First-principles data

When Sc2AsP in P4/mmm is calculated with r²SCAN, the mean Bader charge (Sc) is 1.69 e, the mean Bader charge (As) is -1.65 e and the mean Bader charge (P) is -1.74 e.